Computed values

Calculations on Rb_Ba in KBaSb (P6_3/mmc) (1 in 12) with r2SCAN yield a lattice constant a of 6.048 Å, a lattice constant c of 7.446 Å, a mean distance from the doped site to its 11 nearest neighbours of 3.770 Å and a change in volume per atom of 0.519 %.
With r2SCAN, we obtain for Mg_Na (12-fold site) in Na2Ge3P3 (P-1) (1 in 8) a lattice constant a of 3.611 Å, a lattice constant b of 8.972 Å, a lattice constant c of 11.29 Å, a mean distance from the doped site to its 12 nearest neighbours of 3.301 Å and a change in volume per atom of -1.024 %.
With r2SCAN, we obtain for CaTi2Ir2 (I4/mmm) a lattice constant a of 4.226 Å, a lattice constant c of 10.85 Å, a density of 8.916 g/cm³, a mean distance to the nearest neighbour of 2.685 Å and a shortest distance between two atoms of 2.541 Å.
Calculations on Ag_Li in ferroelectric lithium niobate (R3c) (1 in 8) with r2SCAN yield a lattice constant a of 5.212 Å, a lattice constant c of 13.90 Å, a mean distance from the doped site to its 6 nearest neighbours of 2.454 Å and a change in volume per atom of 3.068 %.